[r2SCAN] MoP (P-6m2), B migration by the interstitial mechanism, at the highest saddle for diffusion in three dimensions, B next to 2 P and 2 Mo: vibrational energy ħω of B in the fixed host (lower of two modes across the path) = 95 meV, vibrational energy ħω of B in the fixed host (higher of two modes across the path) = 120 meV